Computed values

Within r2SCAN+rVV10, tetragonal CsCaIBr2 (space group I4/mcm) is found to have a mean Bader charge (Cs) of 0.85 e, a mean Bader charge (Ca) of 1.55 e, a mean Bader charge (I) of -0.78 e and a mean Bader charge (Br) of -0.81 e.

Within r2SCAN, Y2AgS (space group Cmcm) is found to have a reflectance (450 nm) of 30 %, a reflectance (550 nm) of 55 %, a reflectance (633 nm) of 66 % and a reflectance (650 nm) of 67 %.

Within r2SCAN+rVV10 shifted to the HSE06 gap, Fr2KTaTe4 (space group I-42m) is found to have a theoretical onset above band gap of 0.02 eV, an onset of direct absorption at 10 per μm of 2.56 eV, a direct absorption at 589 nm of 0.00 per μm and an efficiency of an ideal solar cell 0.5 μm thick by direct absorption of 19.7 %.

Within r2SCAN, trigonal SrNpVO6 (space group P312) is found to have a hole mass (in the ab plane) of 2.2 m_e and a hole mass (along c) of 5.7 m_e.

Within r2SCAN, hexagonal SmPdZn (space group P-62m) is found to have an elastic constant (C11) of 125 GPa, an elastic constant (C12) of 69.8 GPa, an elastic constant (C13) of 78.6 GPa, an elastic constant (C33) of 121 GPa and an elastic constant (C44) of 34.0 GPa.

triclinic FeCo7Ir2 (space group P-1) was studied in r2SCAN+SOC, where its magnetic anisotropy constant equals 3.07 MJ/m³, its magnetic anisotropy energy equals 0.28 meV per magnetic atom, its magnetic anisotropy field equals 4.5 T, its magnetic hardness parameter equals 1.14, its bound on the energy product equals 594 kJ/m³ and its spin magnetisation equals 1.73 T.

MnBrF (space group P21/m) was studied in r2SCAN+U+rVV10, where its electron mass (at 13° from c) equals 0.45 m_e and its electron mass (across that direction) equals 0.41 m_e.

monoclinic NiRhO4 (space group P2/m) was studied in r2SCAN+U, where its interband ε2 (3 eV) equals 5.3 and its interband ε2 (5 eV) equals 6.8.

Within r2SCAN, monoclinic Ba3Zn2Sn2 (space group C2/m) is found to have a field gradient Vzz (Zn) of 10.0 ×10²¹ V/m², a field gradient's asymmetry (Zn) of 0.26, a quadrupole coupling size (Zn) of 29.5 MHz, a highest NQR line (Zn) of 8.75 MHz, a field gradient Vzz (Sn) of 18.7 ×10²¹ V/m² and a field gradient's asymmetry (Sn) of 0.53.

Within r2SCAN, tetragonal Ti2CrIr2AuAl2 (space group P-4m2) is found to have an absorption of a small sphere in water (400 to 700 nm) of 11 μm²/μm³ and an absorption of a small sphere in water (700 to 1350 nm) of 5.4 μm²/μm³.

Within r2SCAN, tetragonal Hf3NbZn4 (space group P4/mmm) is found to have a net magnetic moment of 0.00 μB per atom.

hexagonal Y8AgIn3 (space group P63mc) was studied in r2SCAN, where its net magnetic moment equals 0.00 μB per atom.

Sc5MgZr4 (space group P4/mmm) was studied in r2SCAN, where its mean Bader basin volume (Sc) equals 15.6 Å³, its mean Bader basin volume (Mg) equals 26.8 Å³ and its mean Bader basin volume (Zr) equals 33.3 Å³.

Within r2SCAN, orthorhombic IrAlSi (space group Pmn21) is found to have a formation energy of -0.73 eV per atom.

tetragonal Ir4CuAl5 (space group P4/mmm) was studied in r2SCAN, where its field gradient Vzz (Cu) equals -1.46 ×10²¹ V/m², its field gradient's asymmetry (Cu) equals 0.00, its quadrupole coupling size (Cu) equals 7.78 MHz and its highest NQR line (Cu) equals 3.89 MHz.

Au4GaSn (space group C2/m) was studied in r2SCAN, where its colour CIELAB (L*) equals 86, its colour CIELAB (a*) equals -1, its colour CIELAB (b*) equals 1 and its colour CIELAB (C*) equals 1.

Within r2SCAN, tetragonal Zr2CuIn (space group I4/mmm) is found to have an interband ε2 (3 eV) of 15 and an interband ε2 (5 eV) of 11.

Within r2SCAN, monoclinic MgRuGa2 (space group P21/c) is found to have an interband ε2 (0.5 eV) of 71, an interband ε2 (0.75 eV) of 35, an interband ε2 (1 eV) of 26, an interband ε2 (1.25 eV) of 16, an interband ε2 (1.5 eV) of 16 and an interband ε2 (2 eV) of 19.

Within r2SCAN, orthorhombic YCu2Al4 (space group Pnma) is found to have a field gradient Vzz (Y) of 4.01 ×10²¹ V/m² and a field gradient's asymmetry (Y) of 0.47.

tetragonal VFePd4 (space group P4/mmm) was studied in r2SCAN, where its nearest neighbours (Fe–Pd) equals 2.63 Å and its nearest neighbours (V–Pd) equals 2.68 Å.

Fr2ScTe3 (space group Cmcm) was studied in r2SCAN+rVV10, where its electrons per atom (filled shells, Sc 3d) equals 1.7, its band centre from the Fermi level (filled shells, Sc 3d) equals -2.07 eV, its electrons per atom (filled shells, Te 5s) equals 1.8, its band centre from the Fermi level (filled shells, Te 5s) equals -10.67 eV, its electrons per atom (filled shells, Te 5p) equals 4.8 and its band centre from the Fermi level (filled shells, Te 5p) equals -2.06 eV.

Within r2SCAN, orthorhombic Ba2Rh3Sn5 (space group Ibam) is found to have a mean Bader basin volume (Ba) of 25.5 Å³, a mean Bader basin volume (Rh) of 23.6 Å³ and a mean Bader basin volume (Sn) of 24.5 Å³.

Within r2SCAN+SOC, monoclinic NaGaSeS (space group Cc) is found to have a valence spin splitting of 8 meV, a valence spin splitting coefficient α of 0.15 eV Å, a conduction spin splitting of 0.00 meV and a conduction spin splitting coefficient α of 0.09 eV Å.

trigonal RbMgPuCl6 (space group P-31c) was studied in r2SCAN+rVV10 shifted to the HSE06 gap, where its refractive index at 589 nm (across c) equals 1.62 and its refractive index at 589 nm (along c) equals 1.59.

Within r2SCAN, KBaFeO3 (space group Cmce) is found to have a mean field temperature of 826 K, a Curie Weiss temperature of -826 K, a magnon bandwidth of 90 meV and a fastest magnon speed of 39 km/s.

Within r2SCAN, orthorhombic TiAsS (space group Immm) is found to have a reflectance (450 nm) of 54 %, a reflectance (550 nm) of 50 %, a reflectance (633 nm) of 52 % and a reflectance (650 nm) of 52 %.

Within r2SCAN, orthorhombic La2Pd6GaB (space group Pmmn) is found to have an interband ε2 (0.5 eV) of 71, an interband ε2 (0.75 eV) of 52, an interband ε2 (1 eV) of 31, an interband ε2 (1.25 eV) of 22, an interband ε2 (1.5 eV) of 18 and an interband ε2 (2 eV) of 16.

Within r2SCAN, Pd6Zn5 (space group Immm) is found to have a volume of 14.6 Å³ per atom.

Within r2SCAN+U, triclinic CoSnF4 (space group P-1) is found to have a gap slope with pressure of -79.9 meV/GPa, a theoretical gap slope with log volume of 2.44 eV, a theoretical least direct gap slope with log volume of 2.53 eV, a log moment slope with log volume of 0.04 and a hydrostatic bulk modulus of 30.6 GPa.

Within r2SCAN+rVV10, trigonal Cs3SrPb2Cl9 (space group P-3m1) is found to have an electron mass (in the ab plane) of 0.54 m_e and an electron mass (along c) of 1.2 m_e.

tetragonal TiTaFe2 (space group P4/mmm) was studied in r2SCAN, where its resistivity times mean free path along worst axis equals 10.9 ×10⁻¹⁶ Ω m² and its spin polarisation of current equals 67 %.

tetragonal Ti2WCu (space group P4/mmm) was studied in r2SCAN, where its nearest neighbours (Ti–W) equals 2.69 Å and its nearest neighbours (Ti–Cu) equals 2.72 Å.